Calculated properties

At the r²SCAN level, substitutional carbon next to the vacancy (C(Si)–Vac(Si)) in silicon (charge -2, C1 but nearly Cs symmetry, local vibrational mode: the highest of 2) (remark: the ground state's spin is unsure) shows a KE(defect C)/KE(mode) of 0.81, a squared amplitude of the normalised mass-weighted eigenvector on a Si atom 1.86 Å from the defect C, larger of 2 such values of 0.10, a lesser of the fractional contributions to the mode kinetic energy from the 2 Si neighbours 1.86 Å away from the C of the defect of 0.09 and a displacement angle θ relative to ⟨110⟩ (defect C) of 2 deg.